Calculated properties

crystal; space group; case; theory; remark; result
W; Pm-3n; dissolved Cr; optB86b-vdW on r²SCAN geometries; the same calculation in r2SCAN missed its lab check; equilibrium interstitial diffusion activation energy Q, measured from its lowest-energy site 5.93 eV
solid Ca(C9H10BN6)2 (C9H10BN6 has SMILES c1cnn([BH-](n2cccn2)n2cccn2)c1); -; molecular crystal, space group P21/c, 4 formula units per primitive cell, hypothetical packing copied from the Sr analogue; rev-vdW-DF2; this method missed its lab check on differences between like compounds; zero-point energy change on sublimation -5.7 kJ mol⁻¹
bilayer of H-MoSeTe (Se-Mo-Te from the bottom) sliding from AbA BaB to AbA CbC stacking; -; sites lettered from the bottom, anions in capitals; r²SCAN+rVV10; -; lattice constant (fixed at the monolayer value) 3.418 Å
reaction 1/8 [Al(N(CH3)2)3]2(g) + Cu(P(CH3)3)Cp(g) + 1/4 H2(g) → Cu(s) + 1/4 Al(N(CH3)2)2Cp(g) + 3/4 CpH(g) + P(CH3)3(g) + 1/4 CH3NCH2(g); -; -; r²SCAN+rVV10//rev-vdW-DF2; this method missed its lab check, putting depositions too far uphill; "reaction energy without zero-point or thermal corrections 0.31 eV; ΔG at 200 °C with each gas at 1 bar -0.36 eV; ΔG at 300 °C with each gas at 1 bar -0.48 eV; ΔG at 400 °C with each gas at 1 bar -0.61 eV"
breaking of the Si-O bond in a cluster model of SiO2, Si(OSiH3)3-OSiH3, on reaction with H2F3⁻ in the aqueous phase; -; 3 further explicit waters, etchant at 1 mol/L, associative path; ωB97M-V/SMD//B3LYP-D4; this method missed its lab check; "relative Gibbs energy of the pre-reactive complex (25 °C, separated reactants as zero) 34.2 kJ mol⁻¹; free energy of the Si–F bond-forming transition state TS1 relative to the isolated reactants at 25 °C 49.6 kJ mol⁻¹; ΔG of the first intermediate (adduct) vs. separated reactants at 25 °C 36.3 kJ mol⁻¹; relative free energy of the second transition structure (H transfer) at 25 °C, with the sum of the isolated reactants set to zero 49.4 kJ mol⁻¹; ΔG of the second intermediate vs. separated reactants (adduct, 25 °C) 45.3 kJ mol⁻¹; free energy at 25 °C of the third activated complex (cleavage of the Si-O bond) with the separated reactants taken as zero 51.3 kJ mol⁻¹"
monoclinic HfO2; P21/c, No. 14; As_O, threefold O site, charge +1, As relaxed off the site, like an interstitial beside a vacancy, no free-carrier scattering, averaged over directions; HSE06 (partly with r²SCAN force constants) + T-matrix and Boltzmann transport; "the same calculation in r2SCAN missed its lab check on dopants that give free carriers; the defect's scattering is probably a little low; the host's anharmonic force constants fit less well than usual"; "critical defect density nc for a 10% loss of lattice thermal conductivity (LTC) at 300 K 2.2e+19 cm⁻³; critical defect density nc for a 50% loss of lattice thermal conductivity (LTC) at 300 K 3.6e+20 cm⁻³"
loss of one F atom from adsorbed SiClF2 to the Si/Ti-terminated Ti5Si3(0001) surface, leaving SiClF* and F*; -; -; r²SCAN+rVV10//rev-vdW-DF2; "not checked against measurements; run without spin, with rev-vdW-DF2's change with spin added; the program warned about an electronic state"; reaction energy with each species adsorbed separately -1.02 eV
HCl-dosed β-Si3N4(0001) (5.3 nm⁻² HCl on 6.0 nm⁻² NH2 and 6.0 nm⁻² NH); -; one impact of a neutral 50 eV Ar atom, incident along the normal, aimed at a point 0.1 Å from the highest Si atom, on a line that passes 1.22 Å from H 4.1 Å above the top and 0.33 Å from H 3.1 Å above the top, slab at 0 K, at the moment of the greatest force on the projectile; RPBE on r²SCAN geometries; "not checked against measurements; one trajectory, not a mean"; potential energy referenced to the undisturbed surface and a distant projectile 10.37 eV
α-cristobalite SiO2(101) slab bearing 4.9 single silanols (≡Si-OH) per square nanometer of surface; -; band of the O-H stretch of hydrogen-bonded OH bonded to Hf (one mode per cell) at the reacting site before the step O-Hf(C5H5)(NMe2)(OH)* + H2O → O-Hf(C5H5)(OH)2* + HNMe2 (earlier: HfCp(NMe2)3 binds at O-H and loses NMe2 as HNMe2, then H2O replaces the grafted group's NMe2 with OH, releasing HNMe2), 1.6 nm² cell; DFT-PBEsol; such values missed their lab check in r2SCAN+rVV10; harmonic vibrational wavenumber ν̃ 3440 cm^-1
rutile (TiO2); -; Rh_Ti, net spin 3 μB at charge +2 and 2 μB at charge +1; HISS; "depends on the cell's size; such values missed their lab check"; "energy of the effective phonon mode at charge +2, 1D configuration coordinate for the +2/+1 transition 35 meV; relaxation energy in charge state +1, from the equilibrium geometry of charge state +2 0.80 eV; dimensionless Huang–Rhys coupling constant S for the defect relaxing in charge state +1 from its charge +2 geometry 22; energy of the effective phonon mode at charge +1, 1D configuration coordinate for the +2/+1 transition 28 meV; free-to-bound emission linewidth at 0 K (electron capture in charge state +2) 0.41 eV"
gaseous Ti(CF3)4; -; name: tetrakis(trifluoromethyl)titanium; binary-encounter-Bethe (BEB) theory on G0W0 levels//ωB97X-D3(BJ); not checked against measurements; "total ionisation cross section σ_ion for 15 eV electrons 0.562 Å²; total ionisation cross section σ_ion for 20 eV electrons 2.88 Å²; total ionisation cross section σ_ion for 30 eV electrons 9.63 Å²; total ionisation cross section σ_ion for 50 eV electrons 17.4 Å²; total ionisation cross section σ_ion for 70 eV electrons 21.0 Å²; total ionisation cross section σ_ion for 100 eV electrons 22.8 Å²"
rutile SnO2; P42/mnm, No. 136; nearest-neighbor Zn_Sn–F_O pair, charge 0, spin 1/2, about Cs symmetry, nucleus: O with 2 Sn at 2.14 to 2.16 Å and 1 Zn at 2.30 Å, with the most spin; DFT-HSE06; -; integrated p spin density inside the atomic PAW sphere 0.727 electrons
amorphous In-Zn mixed oxide with a molar In-to-Zn ratio of 1:5; -; Zn atom (bonded to 4 O at 1.94 to 1.98 Å), defect-free, quenched sample 6; r²SCAN with semicore states; "such values missed their lab check; a learned potential made the glass"; QCC C_Q for Zn-67 9.5 MHz
hydroxylated hexagonal La2O3(0001), with 10.0 OH per nm²; -; "C atom (in C2H6Al; bonded to 3 H and Al; one of 2 alike) of the adsorbed product of the step O-H* + AlMe3 → O-AlMe2* + CH4, coverage 0.83 per nm²"; r²SCAN on r²SCAN+rVV10 geometries; "one of several forms of this termination; the surface is metastable, as it has a lower form; the product may have lower forms; a little less sure, as it converged slowly"; "Bader atomic charge q(C) in the core-hole final state, hole charge counted -1.32 e; screening electrons gained by the adsorbate with the core hole (Bader count, which overstates charge transfer) 0.11"
monoclinic ZrO2; P21/c; F on O's site next to Hf on Zr's site, charge 0, spin 1/2, on the O site with 3 Zr at a mean 2.09 Å, about C1 symmetry, nucleus: Zr with 7 O at 2.09 to 2.28 Å, 3.37 Å from the atom with the most spin; PBEsol on HSE06 geometries; "hardly checked against measurements for such a metal; the orbital term is left out, and may be large; the isotropic part lacks core polarization"; axial hyperfine parameter b of ⁹¹Zr (defined by A∥ = a + 2b) -4.63 MHz
CdTe (F-43m) with Al replacing 3.12% of the Cd atoms (4.5×10²⁰ cm⁻³); -; periodic array of neutral dopants, at the undoped r2SCAN+rVV10 lattice, no spin-orbit coupling; LAK on r²SCAN geometries; "the same calculation in HSE06 missed its lab check; the sampled k-points may miss some valleys"; "EF − EV 2.335 eV; blue shift of the absorption edge 1.037 eV; optical m* for n-type carriers 0.368 m_0; unscreened free-carrier plasma energy 1.30 eV"
the reaction Ru(Cp)* + H* → Ru* + CpH* on Al-terminated RuAl(100); -; -; rev-vdW-DF2; "the saddle is only one stage's, and another may be higher; DFT didn't follow the whole path; the saddle is mainly another motion than the bond's breaking"; "dTS(Ru-C), breaking bond 2.20 Å; length of the forming C-H bond in the transition state 1.11 Å; magnitude of the imaginary vibrational wavenumber at the saddle point, slab kept rigid 100 cm^-1; net Bader charge of the adsorbate at the transition state -2.44 e; zero-point energy correction to the forward activation energy 0.05 eV"
the gas-phase ligand exchange MoOCl3 + SiH2Cl2 → MoH(O)Cl2 + SiHCl3; -; -; PW6B95-D3(BJ)//ωB97X-D3(BJ); not checked against measurements; enthalpy barrier at 298 K with respect to the free reactants on the doublet potential energy surface 41.1 kJ mol⁻¹
Ga1 N1; -; nearest-neighbor Ga_i–B_Ga pair, charge 0, spin 1/2, about Cs symmetry, nucleus: Ga with 3 N at 1.94 to 1.95 Å and 1 B at 2.00 Å, 2.99 Å from the atom with the most spin; DD-PBE0 on HSE06 geometries; the isotropic part lacks core polarization; "isotropic hyperfine parameter a(⁶⁹Ga) 699 MHz; axial hyperfine coupling constant b of ⁶⁹Ga (with A∥ = a + 2b) 45.2 MHz"
amorphous In-Ga mixed oxide with a molar In-to-Ga ratio of 1:1; -; "O atom (bonded to 1 In and 2 Ga; 3.10 Å from the defect) at an O vacancy holding one H (charge +1; as H on metal; the missing O was bonded to 2 In and 1 Ga; nearest metals Ga at 1.7 Å, In at 2.2 Å, In at 2.3 Å, In at 3.6 Å and In at 3.7 Å)"; DFT-r2SCAN; "not checked against measurements; a learned potential made the glass; without the cell's charged background, about 0.2 eV higher per unit of positive charge; with the core hole its sign may differ"; "initial-state O 1s core-level binding energy shift relative to the O average in the defect-free film 0.44 eV; initial-state O 1s core-level binding energy shift relative to the same atom in the defect-free structure 0.00 eV"
diffusion of the interstitial N in bulk NiAl; -; -; DFT-r2SCAN; this method missed its lab check; migration energy 0.54 eV
zinc-blende SiGe; F-43m; interstitial Zn, an ordered alloy, charge +1, spin 1/2, about Td symmetry, nucleus: Si with 4 Ge at 2.40 Å, 7.22 Å from the atom with the most spin, mean of 4 alike; DFT-HSE06; the isotropic part lacks core polarization; "²⁹Si principal hyperfine coupling constant (smallest in magnitude) -4.84 MHz; ²⁹Si hyperfine parameter A2 (principal values ordered by magnitude) -4.85 MHz; largest-magnitude principal value of the ²⁹Si hyperfine tensor -4.85 MHz"
Al3 Nb1; I4/mmm, No. 139; vacancy-mediated Sn diffusion, on Al's site, paired with a vacancy of Al, rich limits set by the pure elements or spontaneous vacancies, ignoring other compounds; DFT-r2SCAN; "this method missed its lab check; diffusion in real samples may be far faster"; "Nb-rich activation energy for diffusion via equilibrium vacancies 2.49 eV; Al-rich activation energy for diffusion via equilibrium vacancies 3.13 eV"
amorphous Ga-Zn mixed oxide with a molar Ga-to-Zn ratio of 2:1; -; "Zn atom (bonded to 4 O; 2.52 Å from the defect) at interstitial H (charge -1; as a hydroxyl; nearest metals Ga at 2.5 Å, Zn at 2.5 Å, Zn at 2.5 Å, Zn at 2.6 Å and Ga at 2.7 Å)"; LAK on r²SCAN geometries; "such values missed their lab check; a learned potential made the glass; metals trap two of the electrons; includes a lasting rearrangement of the glass"; QCC C_Q for Zn-67 22.8 MHz